Compound; Space group; Case; Theory; Remark; Result
Sc3FeGa3Ge2; P-62m; +2% biaxial strain in the (10-10) plane; TASK; -; mean density of states in a window of roughly ±0.2 eV centred on E_F 0.162 states/eV per atom
Ti6ZnGa; Pm-3; -; r2SCAN; -; mean density of states in a window of roughly ±0.2 eV centred on E_F 0.751 states/eV per atom
PdS2; Pnnm; +1.2% biaxial strain in the (100) plane; TM; -; "mean density of states in a window of roughly ±0.2 eV centred on E_F 0.580 states/eV per atom; E_strained − E_unstrained 1.771 meV per atom; average in-plane stress (tensile positive) 1.318 GPa"
HfZrTaTe6; Cm, #8; -; r2SCAN; -; mean density of states in a window of roughly ±0.2 eV centred on E_F 0.426 states/eV per atom
Sb3AsSeS2; Cm, #8; at the lattice parameters of Tl3AsSeS2; r2SCAN; -; mean density of states in a window of roughly ±0.2 eV centred on E_F 0.163 states/eV per atom
AuTaS3; Cmcm; -; PBEsol; -; mean density of states in a window of roughly ±0.2 eV centred on E_F 0.052 states/eV per atom
Ca6AlSnO2; Fm-3m; +3% biaxial strain in the (001) plane; vdW-DF; -; mean density of states in a window of roughly ±0.2 eV centred on E_F 0.440 states/eV per atom
Nb5Cd2; I4/mmm; -; r2SCAN; -; mean density of states in a window of roughly ±0.2 eV centred on E_F 0.804 states/eV per atom
TaRhCoCu; F-43m, #216; -; LDA; -; "mean density of states in a window of roughly ±0.2 eV centred on E_F 0.295 states/eV per atom; average Fermi velocity 4.259 10⁵ m/s"
SrAg3Al2; P6/mmm, #191; uniaxial strain ε = +1.5% along [0001]; HLE17; -; mean density of states in a window of roughly ±0.2 eV centred on E_F 0.487 states/eV per atom
CdCuZn2Se4; I-42m, #121; at the lattice parameters of MgCuZn2Se4; PBEsol; -; mean density of states in a window of roughly ±0.2 eV centred on E_F 0.543 states/eV per atom
K2TaBr6; Fm-3m, #225; -; r2SCAN; -; mean density of states in a window of roughly ±0.2 eV centred on E_F 0.977 states/eV per atom
ErLi2Au3; P4/mmm, #123; -; PBEsol+SOC; "not the ground state; doubtful"; mean density of states in a window of roughly ±0.2 eV centred on E_F 1.699 states/eV per atom
Sn2SeTe; Pmn21; on the lattice of Ge2SeTe; SCAN; -; mean density of states in a window of roughly ±0.2 eV centred on E_F 0.065 states/eV per atom
Nb2Ru3; I4/mmm, #139; -; r2SCAN; -; mean density of states in a window of roughly ±0.2 eV centred on E_F 0.661 states/eV per atom
Pt3CuAl4; Pmmm, #47; -; LDA; -; mean density of states in a window of roughly ±0.2 eV centred on E_F 0.284 states/eV per atom